Calculated properties

Zn3C in R-3m by DFT (PBEsol) (remark: without LO-TO splitting) => highest zone-center phonon 451 cm-1
Al2InNP2 in I-4m2, +2.25% [100]/[001] shear strain by DFT (PBEsol) (remark: without LO-TO splitting) => highest zone-center phonon 484 cm-1